{"compound": "Cr5 F13", "space_group": "No. 12", "method": "r2SCAN+U", "volume [Å³/atom]": 12.6}
{"compound": "Ta2Nb5C3Te8", "space_group": "P-3m1", "method": "PBE", "volume [Å³/atom]": 22.5}
{"compound": "SrCaAl4", "space_group": "F-43m", "method": "r2SCAN", "volume [Å³/atom]": 22.4}
{"compound": "Li1 S2 Tm1", "space_group": "No. 166", "method": "PBE", "volume [Å³/atom]": 19.8}